Relaxed structures from a DFT study of these cases:
- F on N's site with added H near the interface of Al2O3 on GaN(0001)
- F on N's site near the interface of Al2O3 on GaN(0001)

They can include metastable forms and reference structures, such as a clean host or a free molecule. Learned potentials proposed many of the starting structures, and made any amorphous part.

A periodic cell (Al52FGa75H5N74O79, charge +2, net moment 1 μB), relaxed in HSE06:
286
Lattice="11.4785 0 0 -0.4415 11.47 0 -0.3313 -0.3754 23.6772" pbc="T T T"
N 2.535 3.98 0.036
N 10.955 4.739 0.028
N 7.823 5.469 0.009
N 0.806 10.111 0.003
N 8.732 2.456 0.106
N 4.761 6.246 0.148
N 6.925 8.548 0.13
N 6.533 0.167 0.227
N 0.34 1.669 0.176
N 1.715 7.029 0.21
N 3.897 9.363 0.157
N 9.146 10.918 0.244
N 10.035 7.821 0.407
Ga 5.152 1.476 0.659
Ga 2.161 2.181 0.675
Ga 10.478 2.979 0.734
Ga 7.33 3.713 0.659
Ga 4.306 4.454 0.726
Ga 1.213 5.187 0.704
Ga 9.549 5.858 0.688
Ga 0.44 8.384 0.701
Ga 2.555 10.634 0.722
Ga 8.285 0.742 0.838
Ga 6.553 6.738 0.753
Ga 3.528 7.569 0.759
Ga 8.586 9.177 0.804
Ga 5.644 9.835 0.809
Ga 10.959 11.334 0.778
Ga 10.04 7.771 2.586
N 5.18 1.432 2.657
N 2.11 2.185 2.656
N 10.502 2.957 2.699
N 7.39 3.72 2.667
N 4.3 4.486 2.703
N 1.217 5.221 2.671
N 9.603 5.942 2.667
N 6.54 6.781 2.719
N 3.464 7.559 2.712
N 0.39 8.321 2.691
N 2.532 10.606 2.696
N 10.95 11.353 2.725
N 8.289 0.68 2.768
N 8.703 9.103 2.751
N 5.649 9.846 2.752
Ga 1.699 6.999 3.094
Ga 3.431 0.924 3.332
Ga 0.353 1.684 3.344
Ga 5.635 3.204 3.322
Ga 2.552 3.949 3.337
Ga 7.834 5.484 3.348
Ga 4.777 6.256 3.343
Ga 3.87 9.359 3.348
Ga 6.506 0.182 3.358
Ga 8.723 2.476 3.354
Ga 10.944 4.725 3.354
Ga 6.953 8.557 3.4
Ga 0.792 10.11 3.4
Ga 9.181 10.883 3.398
H 10.165 7.926 4.584
F 2.022 6.64 5.04
N 6.516 0.185 5.308
N 3.43 0.914 5.293
N 0.341 1.697 5.307
N 8.734 2.472 5.312
N 5.642 3.224 5.284
N 2.547 3.938 5.308
N 10.941 4.756 5.314
N 7.875 5.516 5.3
N 4.792 6.283 5.305
N 6.964 8.59 5.342
N 3.861 9.355 5.304
N 0.767 10.133 5.342
N 9.174 10.883 5.343
N 10.063 7.839 5.58
Ga 5.184 1.447 5.949
Ga 4.32 4.488 5.93
Ga 11.37 -0.064 6.009
Ga 8.279 0.691 5.966
Ga 2.11 2.153 5.978
Ga 10.488 2.942 5.977
Ga 7.402 3.736 5.951
Ga 9.61 5.993 6.016
Ga 6.569 6.789 5.96
Ga 3.611 7.612 6.011
Ga 8.689 9.147 6.045
Ga 5.642 9.889 5.962
Ga 2.536 10.626 5.986
Ga 1.187 5.044 6.058
Ga 0.369 8.415 6.151
N 8.289 0.675 7.914
N 5.17 1.452 7.89
N 2.091 2.201 7.934
N 10.516 2.964 7.931
N 7.411 3.746 7.895
N 4.311 4.512 7.867
N 9.604 6.024 7.944
N 6.542 6.817 7.897
N 3.423 7.568 7.903
N 5.619 9.882 7.902
N 2.52 10.63 7.928
N -0.085 -0.085 7.959
N 1.216 5.262 7.958
N 8.742 9.108 7.969
N 0.326 8.348 8.062
Ga 8.732 2.458 8.548
Ga 5.636 3.231 8.509
Ga 4.779 6.286 8.512
Ga 6.507 0.208 8.563
Ga 3.423 0.934 8.594
Ga 0.341 1.679 8.645
Ga 2.585 3.968 8.566
Ga 10.887 4.747 8.617
Ga 7.834 5.526 8.585
Ga 1.668 7.067 8.599
Ga 10.034 7.796 8.643
Ga 6.958 8.621 8.55
Ga 3.854 9.382 8.563
Ga 9.186 10.897 8.618
Ga 0.785 10.125 8.682
N 5.63 3.257 10.428
N 4.783 6.323 10.421
N 6.483 0.256 10.502
N 3.394 0.928 10.541
N 8.741 2.464 10.477
N 2.6 3.981 10.509
N 7.81 5.537 10.535
N 6.979 8.673 10.47
N 3.846 9.382 10.487
N 0.339 1.645 10.631
N 10.875 4.75 10.567
N 1.7 7.031 10.566
N 10.054 7.758 10.576
N 0.798 10.037 10.623
N 9.215 10.897 10.555
Ga 1.225 5.22 11.024
Ga 7.388 3.72 11.062
Ga 4.381 4.556 11.083
Ga 6.511 6.875 11.1
Ga 3.493 7.593 11.099
Ga 8.763 9.122 11.129
Ga 5.626 9.934 11.077
Ga 8.272 0.686 11.187
Ga 5.142 1.526 11.172
Ga 2.119 2.215 11.209
Ga 10.47 2.933 11.164
Ga 2.538 10.621 11.24
Ga 9.528 6.024 11.304
Ga 0.334 8.241 11.273
Ga -0.516 11.286 11.341
H 8.296 0.653 12.724
O 1.089 5.039 12.843
O 4.779 1.946 12.94
O 7.315 3.364 12.876
O 4.786 4.781 12.917
O 6.602 7.398 12.855
O 3.914 7.522 12.887
O 5.334 10.017 12.883
O 1.835 2.463 13.037
O 9.084 8.978 12.95
O 10.393 3.014 13.092
O -0.246 10.735 13.132
O 2.558 10.832 13.112
O 9.039 6.139 13.152
O 0.228 7.856 13.166
Al 8.159 7.683 13.693
Al 5.604 3.302 13.752
Al 0.515 3.597 13.795
Al 5.314 8.408 13.818
Al 8.719 2.912 13.904
Al 4.066 6.083 13.907
Al 0.85 6.392 13.949
Al 4.167 10.914 13.953
Al 10.581 9.222 14.096
Al 1.141 11.121 14.356
Al 2.853 2.389 14.509
O 2.461 6.194 14.729
O 8.667 1.337 14.761
O -0.273 5.249 14.842
Al 9.352 5.741 14.926
O 6.975 8.634 14.867
O 5.544 0.492 15.011
O 4.127 3.582 14.994
O 4.277 9.441 14.979
O 5.09 6.872 15.077
O 9.624 7.627 15.121
O 3.066 0.738 15.215
O 0.451 0.767 15.25
O 6.666 2.987 15.223
O 8.964 4.039 15.19
O 0.703 9.578 15.238
O 9.457 10.273 15.246
O 1.373 3.144 15.341
Al 10.17 0.532 15.394
Al 7.035 1.184 15.59
O 7.548 5.968 15.708
Al 7.972 9.658 15.943
Al 6.506 7.342 16.14
Al 7.452 4.24 16.291
Al 4.511 0.857 16.496
Al 2.489 6.53 16.46
Al -0.091 5.169 16.635
O 7.251 11.103 16.556
Al 0.647 2.04 16.651
Al 4.323 3.962 16.72
Al 4.105 9.19 16.666
O 10.337 1.58 16.81
O 0.773 6.685 16.762
O 2.658 8.226 16.852
Al 0.957 8.93 16.863
O 9.78 5.835 17
Al 9.582 7.61 17.032
O 7.96 8.31 17.11
O 6.153 1.457 17.205
O 3.804 2.369 17.283
O 5.897 4.527 17.362
O 3.19 5.219 17.404
O 5.343 8.074 17.367
O 10.736 8.884 17.442
O 0.131 3.689 17.532
O 3.997 10.773 17.471
O 8.489 3.848 17.787
Al 9.483 2.456 18.035
Al 7.12 0.355 18.068
O 1.5 1.451 18.165
O 1.523 9.813 18.448
O 8.484 1.154 18.746
Al 9.06 5.364 18.723
Al 3.292 2.314 18.97
O 9.677 7.187 19.035
Al 5.061 7.679 19.067
Al 10.289 9.345 19.094
Al 1.542 -0.033 19.167
Al 5.873 4.634 19.181
O 5.913 10.777 19.251
O -0.629 11.054 19.274
Al 0.331 3.453 19.363
O 2.162 3.683 19.403
Al 2.9 5.34 19.361
O 4.624 6.012 19.417
O 1.613 6.647 19.432
O 8.708 10.12 19.439
Al 4.096 10.651 19.357
O 10.531 2.227 19.466
O 3.737 8.813 19.451
O 3.385 0.586 19.587
O 10.668 4.932 19.594
Al 1.923 8.45 19.634
Al 9.868 0.522 19.677
O 4.818 3.255 19.665
O 7.509 5.216 19.708
Al -0.238 6.688 19.868
O 6.492 8.083 19.948
Al 7.117 9.672 19.861
O 0.081 8.529 20.101
O 1.575 -0.292 21.114
O 0.538 3.562 21.296
O 3.014 5.162 21.302
O 3.976 10.623 21.319
O 9.332 0.647 21.407
O 6.717 2.055 21.354
O 3.417 2.267 21.535
Al 5.234 2.921 21.525
O 5.785 4.753 21.521
O 2.022 8.632 21.461
Al 3.158 0.446 21.649
O 8.922 3.847 21.567
Al 7.574 5.117 21.617
O 10.782 6.348 21.62
O 7.228 9.749 21.638
O 4.817 7.629 21.738
Al 0.47 9.593 21.727
Al 2.241 3.624 21.8
Al 10.592 4.502 21.771
O 8.015 6.911 21.767
O 10.019 9.237 21.814
Al 8.33 2.129 21.892
Al 6.613 8.06 21.864
Al 4.47 5.883 21.954
Al 3.655 8.998 21.965
Al 8.758 10.482 22.091
Al 9.607 7.522 22.202
H -0.011 1.277 22.834
H 6.236 -0.236 22.884
H 1.411 6.666 22.867
N 3.092 0.505 23.638
N 5.25 2.85 23.65

A periodic cell (Al52FGa75H5N74O79, charge +2, net moment 1 μB), relaxed in HSE06:
286
Lattice="11.4785 0 0 -0.4415 11.47 0 -0.3313 -0.3754 23.6772" pbc="T T T"
N 2.523 3.99 0.045
N 7.84 5.487 0.024
N 0.784 10.084 0.037
N 8.728 2.452 0.101
N 10.936 4.769 0.074
N 6.945 8.549 0.139
N 6.531 0.168 0.222
N 0.329 1.679 0.182
N 4.744 6.255 0.152
N 3.897 9.366 0.167
N 1.672 7.057 0.272
N 10.025 7.827 0.294
N 9.147 10.893 0.265
Ga 5.152 1.478 0.648
Ga 7.339 3.727 0.645
Ga 2.152 2.185 0.67
Ga 10.463 2.999 0.735
Ga 4.301 4.459 0.72
Ga 1.204 5.202 0.723
Ga 9.56 5.976 0.743
Ga 6.55 6.744 0.744
Ga 2.538 10.623 0.717
Ga 8.29 0.729 0.83
Ga 3.5 7.576 0.761
Ga 0.316 8.367 0.796
Ga 8.657 9.097 0.841
Ga 5.66 9.829 0.8
Ga 10.953 11.336 0.779
N 5.179 1.435 2.65
N 2.104 2.192 2.657
N 10.495 2.961 2.702
N 7.383 3.714 2.657
N 4.294 4.487 2.701
N 1.212 5.227 2.696
N 9.592 5.978 2.7
N 6.526 6.783 2.717
N 3.446 7.564 2.728
N 5.637 9.853 2.749
N 2.529 10.613 2.699
N 10.949 11.364 2.734
N 8.283 0.685 2.765
N 0.329 8.316 2.788
N 8.695 9.104 2.769
Ga 1.676 7.013 3.092
Ga 6.504 0.186 3.344
Ga 3.431 0.935 3.311
Ga 0.347 1.693 3.337
Ga 8.716 2.477 3.344
Ga 5.631 3.206 3.307
Ga 2.547 3.955 3.331
Ga 10.922 4.734 3.34
Ga 7.823 5.476 3.325
Ga 4.768 6.258 3.326
Ga 9.981 7.774 3.251
Ga 3.865 9.366 3.335
Ga 6.941 8.566 3.379
Ga 0.79 10.117 3.388
Ga 9.172 10.884 3.377
F 1.97 6.67 5.103
N 9.863 7.711 5.217
N 6.523 0.185 5.302
N 3.452 0.957 5.281
N 0.346 1.715 5.307
N 8.735 2.465 5.309
N 5.636 3.224 5.276
N 2.549 3.948 5.306
N 10.938 4.757 5.313
N 7.827 5.478 5.286
N 4.787 6.279 5.295
H 10.88 7.721 5.34
N 6.967 8.584 5.333
N 3.866 9.365 5.305
N 0.815 10.23 5.343
N 9.195 10.881 5.335
Ga 5.205 1.46 5.942
Ga 7.39 3.715 5.943
Ga 4.321 4.487 5.925
Ga 6.567 6.782 5.942
Ga 11.366 -0.029 6.014
Ga 8.29 0.682 5.955
Ga 2.114 2.168 5.974
Ga 10.485 2.947 5.971
Ga 9.551 5.944 5.976
Ga 3.656 7.615 6.005
Ga 8.723 9.121 5.976
Ga 5.665 9.889 5.952
Ga 2.61 10.703 5.981
Ga 1.182 5.028 6.053
Ga 0.743 8.618 6.289
N 8.3 0.671 7.905
N 5.181 1.454 7.886
N 2.098 2.207 7.933
N 10.521 2.969 7.928
N 7.418 3.743 7.89
N 4.315 4.516 7.862
N 9.611 6.031 7.908
N 6.547 6.816 7.883
N 3.424 7.575 7.893
N 8.773 9.097 7.912
N 5.632 9.882 7.894
N 2.533 10.638 7.927
N -0.073 -0.074 7.963
N 1.22 5.273 7.951
N 0.359 8.371 8.095
Ga 8.738 2.456 8.543
Ga 5.643 3.236 8.506
Ga 4.79 6.286 8.507
Ga 6.98 8.62 8.52
Ga 6.518 0.208 8.556
Ga 3.436 0.95 8.6
Ga 2.591 3.973 8.567
Ga 10.889 4.754 8.605
Ga 7.84 5.526 8.57
Ga 1.692 7.049 8.631
Ga 10.039 7.793 8.614
Ga 3.871 9.387 8.564
Ga 9.195 10.889 8.597
Ga 0.347 1.694 8.65
Ga 0.799 10.175 8.727
N 5.637 3.264 10.421
N 4.79 6.327 10.414
N 6.997 8.675 10.442
N 6.493 0.254 10.494
N 3.403 0.934 10.542
N 8.747 2.464 10.47
N 2.605 3.985 10.509
N 7.821 5.539 10.519
N 10.071 7.759 10.55
N 3.856 9.383 10.485
N 9.227 10.893 10.535
N 0.348 1.651 10.634
N 10.881 4.755 10.556
N 1.71 7.031 10.577
N 0.812 10.046 10.642
Ga 1.228 5.217 11.032
Ga 7.396 3.723 11.057
Ga 4.388 4.56 11.085
Ga 6.524 6.879 11.083
Ga 3.506 7.595 11.105
Ga 8.777 9.12 11.115
Ga 5.643 9.931 11.07
Ga 8.283 0.683 11.175
Ga 5.159 1.53 11.168
Ga 2.129 2.221 11.224
Ga 10.473 2.938 11.162
Ga -0.074 -0.175 11.348
Ga 9.535 6.028 11.297
Ga 0.341 8.244 11.281
Ga 2.557 10.629 11.251
H 8.32 0.641 12.712
O 1.09 5.042 12.847
O 6.61 7.405 12.835
O 4.803 1.945 12.926
O 7.317 3.372 12.868
O 4.778 4.782 12.917
O 3.91 7.515 12.889
O 9.093 8.974 12.932
O 5.341 10.004 12.876
O 1.835 2.471 13.049
O 10.389 3.016 13.083
O 9.044 6.141 13.139
O -0.244 10.735 13.127
O 2.568 10.839 13.116
O 0.234 7.858 13.167
Al 5.601 3.304 13.749
Al 8.164 7.685 13.685
Al 0.5 3.605 13.805
Al 5.32 8.393 13.818
Al 8.713 2.908 13.9
Al 4.052 6.078 13.919
Al 4.178 10.895 13.95
Al 0.844 6.39 13.961
Al 10.58 9.221 14.098
Al 1.139 11.141 14.353
Al 2.828 2.404 14.542
O 8.656 1.331 14.749
O 2.451 6.199 14.747
O -0.284 5.235 14.832
Al 9.343 5.74 14.926
O 6.979 8.631 14.856
O 5.53 0.488 15.007
O 4.121 3.587 14.995
O 4.277 9.428 14.977
O 5.101 6.87 15.06
O 9.636 7.629 15.107
O 3.04 0.749 15.226
O 0.428 0.781 15.225
O 6.664 2.982 15.216
O 8.968 4.03 15.185
O 0.704 9.606 15.239
O 9.449 10.263 15.234
Al 10.151 0.521 15.389
O 1.352 3.151 15.357
Al 7.024 1.178 15.588
O 7.54 5.957 15.675
Al 7.967 9.652 15.946
Al 6.51 7.334 16.134
Al 7.454 4.234 16.287
Al 4.499 0.849 16.498
Al 2.45 6.512 16.489
Al -0.128 5.115 16.634
O 7.248 11.101 16.552
Al 0.624 2.012 16.656
Al 4.33 3.96 16.726
Al 4.087 9.173 16.664
O 10.319 1.521 16.829
O 0.751 6.596 16.811
O 2.619 8.224 16.845
Al 0.964 9.02 16.883
O 9.751 5.83 16.974
Al 9.601 7.61 17.03
O 7.963 8.289 17.091
O 6.144 1.448 17.199
O 3.8 2.367 17.28
O 5.905 4.525 17.359
O 3.203 5.213 17.41
O 5.332 8.061 17.357
O 10.748 8.895 17.441
O 0.067 3.625 17.524
O 3.981 10.763 17.463
O 8.49 3.837 17.775
Al 9.501 2.455 18.039
Al 7.122 0.36 18.069
O 1.499 1.427 18.154
O 1.535 9.834 18.463
Al 9.053 5.361 18.707
O 8.474 1.168 18.756
Al 3.274 2.313 18.964
O 9.683 7.203 19.013
Al 5.059 7.68 19.065
Al 10.274 9.325 19.109
Al 1.529 -0.03 19.193
Al 5.874 4.636 19.183
O 5.899 10.787 19.248
O -0.637 11.037 19.296
Al 0.306 3.46 19.374
O 2.138 3.679 19.391
Al 2.91 5.328 19.367
O 4.631 6.013 19.42
O 1.639 6.643 19.435
O 3.734 8.812 19.441
O 8.686 10.122 19.39
Al 4.084 10.651 19.355
O 10.533 2.211 19.484
O 10.678 4.945 19.513
O 3.379 0.592 19.596
Al 1.925 8.446 19.644
Al 9.854 0.508 19.677
O 4.799 3.267 19.662
O 7.513 5.207 19.701
Al -0.219 6.671 19.831
O 6.484 8.096 19.943
Al 7.107 9.685 19.864
O 0.093 8.51 20.087
O 1.571 -0.295 21.132
O 6.713 2.072 21.349
O 0.522 3.591 21.305
O 3.022 5.151 21.3
O 3.97 10.622 21.321
O 9.316 0.636 21.409
O 3.404 2.273 21.543
Al 5.226 2.932 21.526
O 5.788 4.76 21.526
O 2.022 8.634 21.47
O 8.931 3.85 21.571
Al 7.58 5.123 21.625
O 10.782 6.329 21.575
O 7.23 9.753 21.637
Al 3.155 0.448 21.653
O 8.007 6.912 21.73
O 4.818 7.635 21.743
Al 0.463 9.584 21.748
Al 2.229 3.631 21.811
Al 10.586 4.511 21.841
O 10.021 9.259 21.759
Al 8.328 2.129 21.886
Al 6.618 8.064 21.871
Al 4.469 5.889 21.956
Al 3.653 8.999 21.975
Al 9.611 7.526 22.134
Al 8.756 10.478 22.117
H -0.026 1.282 22.839
H 6.237 -0.237 22.88
H 1.329 6.723 22.929
N 3.084 0.504 23.643
N 5.247 2.857 23.647

A periodic cell (Al52FGa75H5N74O79, charge +1), relaxed in HSE06:
286
Lattice="11.4785 0 0 -0.4415 11.47 0 -0.3313 -0.3754 23.6772" pbc="T T T"
N 7.87 5.498 0.033
N 0.799 10.104 0.025
N 8.746 2.463 0.109
N 2.534 4.006 0.067
N 10.955 4.787 0.106
N 4.774 6.259 0.126
N 6.969 8.562 0.142
N 3.921 9.396 0.147
N 6.548 0.189 0.225
N 0.344 1.694 0.198
N 1.695 7.072 0.254
N 10.041 7.836 0.275
N 9.164 10.896 0.277
Ga 5.164 1.492 0.667
Ga 2.165 2.201 0.701
Ga 7.358 3.741 0.662
Ga 4.318 4.477 0.73
Ga 6.571 6.755 0.747
Ga 3.539 7.596 0.718
Ga 2.552 10.635 0.725
Ga 8.309 0.738 0.841
Ga 10.478 3.012 0.759
Ga 1.223 5.228 0.757
Ga 9.582 6.005 0.784
Ga 0.326 8.383 0.782
Ga 5.683 9.846 0.801
Ga 10.97 11.346 0.795
Ga 8.687 9.093 0.869
N 3.516 7.594 2.648
N 5.184 1.451 2.663
N 2.114 2.221 2.682
N 10.508 2.976 2.715
N 7.395 3.732 2.671
N 4.302 4.504 2.708
N 1.23 5.277 2.732
N 9.622 6.016 2.743
N 6.551 6.794 2.715
N 0.351 8.34 2.735
N 5.668 9.874 2.742
N 2.542 10.625 2.704
N 10.965 11.372 2.745
N 8.299 0.698 2.77
N 8.734 9.097 2.796
Ga 1.734 7.08 3.042
Ga 3.432 0.945 3.337
Ga 5.637 3.225 3.325
Ga 7.848 5.498 3.346
Ga 4.787 6.282 3.318
Ga 3.896 9.381 3.338
Ga 6.518 0.202 3.354
Ga 0.355 1.7 3.357
Ga 8.727 2.489 3.361
Ga 2.548 3.994 3.365
Ga 10.936 4.747 3.382
Ga 10.054 7.801 3.371
Ga 6.964 8.578 3.386
Ga 0.803 10.108 3.403
Ga 9.184 10.889 3.393
F 2.142 7.445 4.886
N 6.524 0.213 5.306
N 3.408 0.943 5.302
N 0.344 1.678 5.321
N 8.713 2.459 5.318
N 5.615 3.239 5.291
N 2.496 4.039 5.338
N 10.88 4.682 5.331
N 7.85 5.505 5.302
N 4.79 6.291 5.287
N 10.01 7.802 5.324
N 6.954 8.594 5.335
N 3.922 9.426 5.303
N 9.184 10.88 5.345
N 0.781 10.05 5.36
Ga 5.176 1.457 5.947
Ga 7.389 3.732 5.949
Ga 4.296 4.515 5.937
Ga 6.569 6.789 5.945
Ga 11.389 -0.093 6.001
Ga 8.287 0.683 5.964
Ga 2.094 2.202 5.984
Ga 10.467 2.912 5.985
Ga 9.601 6.004 5.971
Ga 3.704 7.674 5.988
Ga 8.714 9.101 5.973
Ga 5.674 9.922 5.958
Ga 2.542 10.63 5.981
Ga 1.089 5.115 6.124
H 0.76 6.721 6.085
Ga 0.191 8.36 6.092
N 8.285 0.66 7.915
N 5.167 1.448 7.893
N 2.09 2.191 7.941
N 10.504 2.937 7.946
N 7.406 3.735 7.897
N 4.3 4.508 7.875
N 9.604 6.013 7.922
N 6.53 6.811 7.888
N 3.404 7.565 7.868
N 8.756 9.084 7.922
N 5.623 9.878 7.903
N 2.524 10.623 7.925
N -0.079 -0.1 7.954
N 0.324 8.33 8.004
N 1.202 5.201 8.057
Ga 8.723 2.441 8.549
Ga 5.63 3.23 8.507
Ga 4.764 6.285 8.502
Ga 6.968 8.614 8.522
Ga 6.504 0.202 8.561
Ga 3.42 0.926 8.591
Ga 0.34 1.665 8.645
Ga 2.581 3.947 8.592
Ga 10.866 4.723 8.631
Ga 7.832 5.521 8.564
Ga 1.65 7.035 8.581
Ga 10.035 7.777 8.622
Ga 3.854 9.371 8.552
Ga 9.187 10.874 8.586
Ga 0.786 10.099 8.651
N 5.627 3.254 10.428
N 4.773 6.319 10.413
N 6.982 8.665 10.448
N 6.479 0.245 10.502
N 3.394 0.921 10.542
N 8.733 2.45 10.481
N 2.604 3.965 10.537
N 7.805 5.531 10.522
N 3.845 9.368 10.48
N 9.213 10.881 10.53
N 0.341 1.633 10.637
N 10.858 4.737 10.586
N 1.693 7.023 10.557
N 10.057 7.746 10.56
N 0.8 10.019 10.6
Ga 1.217 5.208 11.015
Ga 7.386 3.715 11.057
Ga 4.379 4.552 11.089
Ga 6.506 6.871 11.078
Ga 3.482 7.582 11.095
Ga 8.764 9.11 11.108
Ga 5.626 9.92 11.066
Ga 8.272 0.667 11.176
Ga 5.144 1.522 11.17
Ga 2.12 2.204 11.229
Ga 10.464 2.917 11.166
Ga 2.536 10.612 11.224
Ga 9.519 6.016 11.299
Ga 0.333 8.232 11.265
Ga -0.518 11.269 11.314
H 8.308 0.62 12.714
O 1.095 5.032 12.845
O 6.588 7.398 12.835
O 4.795 1.945 12.934
O 7.313 3.371 12.875
O 4.773 4.782 12.925
O 3.885 7.505 12.888
O 9.076 8.965 12.931
O 5.323 9.994 12.876
O 1.828 2.455 13.061
O 10.387 3.002 13.093
O 9.024 6.137 13.146
O -0.249 10.713 13.104
O 2.556 10.839 13.101
O 0.227 7.852 13.166
Al 5.599 3.306 13.749
Al 8.142 7.679 13.676
Al 0.501 3.595 13.8
Al 5.297 8.385 13.812
Al 8.713 2.908 13.899
Al 4.033 6.073 13.924
Al 0.838 6.38 13.948
Al 4.163 10.892 13.945
Al 10.571 9.208 14.08
Al 1.128 11.143 14.319
Al 2.829 2.406 14.547
O 8.652 1.332 14.751
O -0.294 5.237 14.829
O 2.432 6.201 14.763
Al 9.334 5.743 14.925
O 6.968 8.626 14.856
O 5.529 0.476 15.007
O 4.116 3.594 15.001
O 4.254 9.422 14.977
O 5.087 6.869 15.061
O 9.642 7.629 15.108
O 3.039 0.75 15.226
O 0.417 0.786 15.187
O 6.655 2.981 15.224
O 8.969 4.027 15.188
O 0.708 9.626 15.236
O 9.445 10.252 15.221
Al 10.143 0.508 15.374
O 1.346 3.153 15.368
Al 7.021 1.174 15.587
O 7.528 5.95 15.668
Al 7.965 9.644 15.941
Al 6.503 7.329 16.129
Al 7.46 4.227 16.294
Al 4.5 0.843 16.497
Al 2.425 6.494 16.511
Al 0.618 1.981 16.642
Al -0.158 5.07 16.63
O 7.256 11.099 16.55
Al 4.346 3.962 16.73
Al 4.07 9.16 16.664
O 10.324 1.457 16.84
O 0.749 6.502 16.89
O 2.587 8.219 16.851
Al 0.974 9.093 16.889
O 9.733 5.829 16.963
Al 9.615 7.612 17.026
O 7.969 8.282 17.085
O 6.146 1.438 17.199
O 3.813 2.369 17.28
O 5.92 4.523 17.373
O 3.234 5.22 17.42
O 5.324 8.056 17.355
O 10.767 8.9 17.439
O -0.009 3.567 17.516
O 3.977 10.756 17.459
O 8.504 3.826 17.776
Al 9.553 2.463 18.029
Al 7.146 0.369 18.069
O 1.501 1.412 18.13
O 1.55 9.859 18.471
Al 9.064 5.36 18.698
O 8.492 1.186 18.755
Al 3.291 2.325 18.963
O 9.699 7.216 19.004
Al 5.07 7.687 19.069
Al 10.276 9.318 19.114
Al 1.532 -0.014 19.204
Al 5.892 4.639 19.2
O 5.908 10.799 19.244
Al 4.091 10.666 19.35
O -0.629 11.03 19.312
Al 0.309 3.466 19.381
O 2.134 3.682 19.36
Al 2.925 5.326 19.369
O 4.648 6.02 19.438
O 3.745 8.823 19.438
O 8.688 10.127 19.369
O 10.554 2.204 19.503
O 10.702 4.957 19.472
O 1.67 6.651 19.455
O 3.387 0.611 19.593
Al 1.937 8.454 19.643
Al 9.859 0.508 19.678
O 4.804 3.276 19.668
O 7.536 5.21 19.702
Al -0.197 6.67 19.812
O 6.497 8.108 19.939
Al 7.114 9.698 19.865
O 0.11 8.509 20.079
O 1.582 -0.271 21.135
O 0.538 3.618 21.311
O 3.043 5.141 21.296
O 3.982 10.645 21.31
O 9.322 0.636 21.413
O 6.731 2.087 21.352
Al 5.241 2.941 21.543
O 5.816 4.764 21.515
O 2.037 8.662 21.463
O 3.411 2.288 21.552
O 8.96 3.857 21.579
Al 7.607 5.13 21.636
O 10.788 6.326 21.558
O 7.244 9.763 21.635
Al 3.165 0.465 21.667
O 8.018 6.92 21.721
O 4.833 7.65 21.735
O 10.03 9.267 21.743
Al 0.476 9.603 21.748
Al 2.24 3.643 21.844
Al 8.346 2.136 21.896
Al 10.606 4.522 21.886
Al 4.493 5.896 21.935
Al 6.635 8.075 21.878
Al 3.671 9.022 21.965
Al 9.624 7.53 22.123
Al 8.768 10.482 22.132
H 6.252 -0.207 22.883
H -0.005 1.295 22.856
H 1.338 6.713 22.912
N 3.096 0.522 23.654
N 5.264 2.871 23.653
